According to Stillinger-Weber (force field), Hg4CdSeTe4 [R3m] has a volume of 32.6 Å³ per atom.
According to LDA, the (010) surface of LuScAlN3 [Imm2] (9.0 Å film) has an ionization potential of 3.80 eV.
According to GGA-PBE, CSi3 [No. 148] has a volume of 13.7 Å³ per atom.
At the GGA-PBEsol level, a (10-10)-oriented HfMoP surface [No. 189] (11.9 Å thick film) shows a mean distance to the nearest neighbour of 2.535 Å, a distance between the film's outermost nuclei of 10.38 Å and a shortest distance between two atoms of 2.401 Å.
At the GGA-PBEsol level, the (11-20) surface of GaAlAs2 [P3m1] (12.0 Å film) shows a calculated smallest direct gap of 1.377 eV.
According to MACE-MPA-0 (machine-learned potential), Fe3Co2Pd [No. 65] (remark: doubtful: it relaxed to a cell whose proportions differ from the given one's by over 8%) has a bulk modulus of 193 GPa.
At the r²SCAN level, a (100)-oriented RuGeS surface [No. 31] (5.9 Å thick film) (remark: doubtful: it includes the strain energy of another functional's geometry) shows a surface energy of 1.43 J/m².
According to GGA-PBEsol, a (110)-oriented zinc-blende TaC surface (11.9 Å thick film) has a density of states within about 0.2 eV of the Fermi level of 0.390 states/eV per atom.
According to GGA-PBE, a (001)-oriented ordered Sn0.5Ge0.5O2 surface [No. 14] (10.3 Å thick film) has an ionization potential of 7.21 eV.
According to HSE06@PBE, a (010)-oriented Pb2SnS3 surface [No. 11] (4.2 Å thick film) has an ionization potential of 5.28 eV.
According to GGA-PBEsol, a (11-20)-oriented ordered In0.2Ga0.8As surface [No. 160] (6.1 Å thick film) has a surface energy of 0.66 J/m².
At the GGA-PBEsol level, a (100)-oriented TeSe5 surface [No. 5] (5.3 Å thick film) shows a mean distance to the nearest neighbour of 2.552 Å, a distance between the film's outermost nuclei of 3.040 Å and a shortest distance between two atoms of 2.433 Å.
According to SevenNet-0 (machine-learned potential), a (11-20)-oriented YGa2 surface [No. 191] (6.3 Å thick film) has a surface energy of 1.07 J/m².
At the r²SCAN level, TiTaVC3 [No. 107] shows a density of states within about 0.4 eV of the Fermi level of 0.424 states/eV per atom.
According to GGA-PBEsol, the (001) surface of CaMgO4 [P21/c] (7.8 Å film) has an ionization potential of 4.58 eV.
According to GGA-PBEsol, a (110)-oriented LaSO surface [No. 64] (5.4 Å thick film) has an electron affinity of 1.92 eV.
At the LDA level, a (11-20)-oriented AgInSe2 surface [No. 156] (4.3 Å thick film) shows an electron affinity of 4.09 eV.
At the LDA level, a sheet of PdNb2S6 shows a work function of 5.82 eV.
According to LDA, HfZrTi2Nb2N6 [No. 5] (remark: doubtful: it includes the strain energy of another functional's geometry) has an energy of formation of -1.89 eV per atom.
At the PBE+D3(BJ) level, the (111) surface of Ag [Fm-3m] (7.0 Å film) shows a surface energy of 1.30 J/m². As measured, Ag (Fm-3m) has a mean surface energy of 1.14 J/m² (crystal-vapor).
According to r²SCAN, neutral antisite Mo on the S sublattice in a sheet of MoS2 (36-atom supercell) (remark: doubtful) has an ionization potential of 5.03 eV.
According to PBE+D3(BJ), SnSSe [Cm] has a mean spacing of the layers of 5.921 Å.
At the PBE+D3(BJ) level, a neutral vacancy on the Si sublattice (site 2 of 2) in ordered Si0.75Ge0.25O2 [No. 5] (48-atom supercell, elemental reference states) (remark: doubtful: it includes the strain energy of another functional's geometry) shows a defect formation energy of 15.30 eV.
According to r²SCAN, a neutral vacancy on the Ge sublattice in a sheet of GeIn2Te4 (28-atom supercell) has a density of states within about 0.4 eV of the Fermi level of 0.513 states/eV per atom.